compound & symmetry & case & theory & remark & result \\
\hline
amorphous InZnO_x (In/Zn = 5/1) & - & O atom (bonded to 4 In; 3.42 Å from the defect) at interstitial H (charge -1; as a hydroxyl; nearest metals In at 2.6 Å, In at 3.0 Å, In at 3.0 Å, In at 3.3 Å and In at 3.3 Å) & LAK on r2SCAN geometries & such values missed their lab check; a learned potential made the glass; the structure isn't a minimum in HSE06; it may ionize in a larger cell; metals trap two of the electrons, and in HSE06 such forms are almost never as stable as charge +1; includes a lasting rearrangement of the glass; the sign means little, as η is near 1 & ¹⁷O quadrupole coupling C_Q (eQV_zz/h) 1.55 MHz \\
A-La2O3 & - & pair made of a missing oxygen atom and a zirconium dopant on a lanthanum site, charge +2, spin 1/2, on the O site with 4 La at a mean 2.39 Å, about C3v symmetry, nucleus: La with 7 O at 2.37 to 2.72 Å, 3.92 Å from the atom with the most spin, mean of 3 alike & r2SCAN on HSE06 geometries & - & Voronoi spin population of the atom 0.002 electrons \\
a-La2O3/a-SiO2 interface with a nearby oxygen vacancy & - & 2.9 Å into the amorphous La2O3 from interface 2, at a site bonded to 4 La, Fermi level at the VBM of amorphous La2O3, against O2 molecules & r²SCAN & one site in one model; includes a wider rearrangement of the stack; not converged with the cell's size; not checked against measurements & formation energy for a defect charge of 0 6.29 eV \\
gaseous Sc(SH)2 & - & name: bis(sulfanyl)scandium & G0W0@ωB97X-D3(BJ)//ωB97X-D3(BJ) & not checked against measurements & binding energy of occupied level 7 counted down from the HOMO, degenerate levels counted once 21.5 eV; binding energy of occupied level 8 counted down from the HOMO, degenerate levels counted once 38.6 eV; binding energy of occupied level 9 counted down from the HOMO, degenerate levels counted once 39.5 eV \\
monoclinic HfO2 & P21/c & Sc on Hf's site next to Ti on Hf's site, charge -1 & r²SCAN & such values missed their lab check & defect-induced change in the 1s binding energy of one oxygen atom 0.6 Å from the center of the defect (initial-state model, relative to the perfect crystal) 0.13 eV; defect-induced change in the 1s binding energy of one oxygen atom 2.3 Å from the center of the defect (initial-state model, relative to the perfect crystal) 0.01 eV; initial-state ΔE_B(O 1s), defective minus perfect crystal, for a single atom 2.4 Å from the defect centre (lower signed value of 2 site types there) -0.40 eV; O 1s BE shift vs. defect-free bulk in the initial-state approximation (single atom 2.4 Å from the defect centre, higher-valued of 2 environments at this distance) 0.06 eV; defect-induced change in the 1s binding energy of one oxygen atom 2.8 Å from the center of the defect (initial-state model, relative to the perfect crystal) -0.46 eV; initial-state O 1s core-level shift (CLS) in binding energy vs. pristine bulk, mean over 2 atoms 2.9 Å from the defect centre -0.35 eV \\
amorphous In-Ga-Zn-O (In:Ga:Zn = 1:1:2) & - & In atom (with a share of the trapped electrons; neighbours O at 2.17, 2.19, 2.25, 2.43 and 2.57 Å; nearest metal Zn at 2.69 Å; 1.89 Å from the defect) at an O vacancy (charge 0; the missing O was bonded to 2 In and 2 Zn; nearest metals Zn at 1.6 Å, In at 1.9 Å, In at 2.4 Å, Zn at 2.6 Å and Ga at 3.3 Å) & HSE06 on r2SCAN geometries & such values missed their lab check, which had only other elements; a learned potential made the glass & ¹¹⁵In nuclear quadrupole coupling constant (C_Q) -141 MHz; quadrupolar asymmetry parameter η_Q 0.83 \\
near-interface N–H complex (N on the Si site) in Si3N4/Si(001) & - & 9.0 Å into the Si from interface 2 & HSE & one site in one model; not checked against measurements & E_b(H) at constant q = +1 (vs. free H atom, E_b > 0 means bound) 2.59 eV \\
isolated manganese adatom on the (111) surface of rhodium subjected to 3% tensile biaxial strain & - & - & GGA-PBEsol & not checked against measurements & adatom migration barrier for hopping in the most favourable direction 0.166 eV \\
reaction Cu(P(CH3)3)(acac)* → Cu(CH3C(O)CHC(CH2)O)(P(CH3)3)* + H* on Al-terminated θ-CuAl2(001) precovered with 15.9 Al per nm² & - & 1.83 nm² cell, acac: acetylacetonate & harmonic transition-state theory on RPBE//rev-vdW-DF2 & an adsorbed state may be short-lived; the surface itself rearranges; may be too fast, as any rise to the separated fragments isn't counted & 200 °C forward rate constant, log10(k/s⁻¹) 3.1; 300 °C forward rate constant, log10(k/s⁻¹) 4.9; 400 °C forward rate constant, log10(k/s⁻¹) 6.2 \\
Si2Zr & Cmcm & vacancy-mediated nickel diffusion, on Zr's site, paired with a vacancy of Zr, axes c < a < b, rich limits set by the pure elements or spontaneous vacancies, ignoring other compounds & PBEsol on r2SCAN geometries & the same calculation in r2SCAN missed its lab check; diffusion in real samples may be far faster & activation energy of diffusion with equilibrium vacancies, Zr-rich 6.97 eV; activation energy of diffusion with equilibrium vacancies, Si-rich 4.69 eV \\
Os & P6_3/mmc & interstitial fluorine atom at an I₂-type stacking fault on (0001) & RPBE on r2SCAN geometries & not checked against measurements & ΔE_seg, most favourable site in the fault, negative values favouring segregation -2.182 eV \\
aqueous conversion of [Sn(CH2N5)(CH3N5)(OH)] (distorted trigonal pyramidal, singlet, ligand bound by 2 ring N, protonated at ring N) to [Sn(CH2N5)2(H2O)2] (seesaw, singlet, ligand bound by 2 ring N) & - & balanced by liquid water; ligand, in any protonation state: 5-aminotetrazolate & LC-ωPBE-D3(BJ)/SMD//B3LYP-D4 with no outer waters & not checked against measurements & standard free energy change ΔG° at 25 °C 29.7 kJ mol⁻¹ \\
Te-substituted GaAlAs2 (P-4m2, 6.25% of the As sublattice, dopant concentration 1.4×10²¹ cm⁻³) & - & ordered alloy, periodic array of neutral dopants, at the undoped r2SCAN lattice & r²SCAN & not checked against measurements; rough, as the carriers share unlike valleys & mean stress-free linear lattice strain 0.628 %; c-axis lattice strain upon cell relaxation 0.740 %; strain normal to the c axis if the cell were allowed to relax 0.572 %; lattice strain Δa/a_0 normalised by the number of dopant atoms per unit volume 4.59 Å3; computed band gap change due to dopant-induced lattice strain alone -0.063 eV \\
glassy SiO_x at x = 1.75 (Si40O70 structural model) & - & reaction Si-Si + HCl → Si-Cl + H-Si of one molecule with one Si-Si bond, at one 2.35 Å bond picked for a low transition state, with the attacked Si bonded to 3 O and 1 Si, and the leaving Si to 3 O and 1 Si at angles of 102°, 103° and 132° to the bond & rev-vdW-DF2 on r2SCAN+rVV10 geometries & barely checked against measurements; the glass is a bond-switching model; probably about 0.2 eV too low, to judge by coupled cluster on molecules; the highest of 2 saddles & energy of the activated complex relative to the free gas and the bare glass 1.11 eV; ΔE‡ relative to the molecule's lowest minimum beside the bond 1.40 eV \\
clean anatase TiO2(101) & - & As atom (bonded to 3 H, and to Ti of the surface) of intact adsorbed AsH3, coverage 0.86 per nm² & PBEsol ΔSCF on r2SCAN+rVV10 geometries & not checked against measurements & ΔE_B(As 3d5/2) relative to As bound to 3 H in AsH3(g) -0.50 eV \\
wurtzite Zn0.67Mg0.33O with S on 8.33% of the anion sites & - & stress-free, one quasi-random Zn32Mg16O44S4 cell, lowest unconstrained path found for polarization reversal in 48 formula units & HSE06 on r2SCAN+rVV10 geometries & not checked against measurements & activation barrier for ferroelectric switching 49.7 meV per formula unit \\